When Cu₇Si₂ (space group No. 164) is calculated with DFT (r2SCAN), the mean Bader basin volume (Cu) is 11.2 Å³ and the mean Bader basin volume (Si) is 13.3 Å³. When Y₆Ni₂Pd (space group No. 71) is calculated with DFT (r2SCAN), the mean Bader basin volume (Y) is 21.2 Å³, the mean Bader basin volume (Ni) is 26.2 Å³ and the mean Bader basin volume (Pd) is 38.8 Å³. We ran r2SCAN+rVV10 on Ca₆PtBi₂ (space group No. 189) and found that its mean Bader basin volume (Ca) is 16.7 Å³, its mean Bader basin volume (Pt) is 58.2 Å³ and its mean Bader basin volume (Bi) is 56.5 Å³. We ran DFT (r2SCAN) on Zr₂Se₃ (space group No. 15) and found that its mean Bader basin volume (Zr) is 14.2 Å³ and its mean Bader basin volume (Se) is 29.1 Å³. When NaSn (space group I41/acd) is calculated with DFT (r2SCAN), the mean Bader basin volume (Na) is 11.7 Å³ and the mean Bader basin volume (Sn) is 47.6 Å³. When CoAl2Cl8 (space group C2/c) is calculated with r2SCAN+U+rVV10, the mean Bader basin volume (Co) is 10.6 Å³, the mean Bader basin volume (Al) is 4.6 Å³ and the mean Bader basin volume (Cl) is 31.5 Å³. We ran DFT (r2SCAN) on L10 MnGa (space group No. 123) and found that its mean Bader basin volume (Mn) is 12.6 Å³ and its mean Bader basin volume (Ga) is 15.6 Å³. When C₁₂H₁₃NO₃S (space group No. 4) is calculated with r2SCAN+rVV10, the mean Bader basin volume (C) is 9.3 Å³, the mean Bader basin volume (H) is 6.5 Å³, the mean Bader basin volume (O) is 16.9 Å³, the mean Bader basin volume (N) is 13.7 Å³ and the mean Bader basin volume (S) is 26.5 Å³.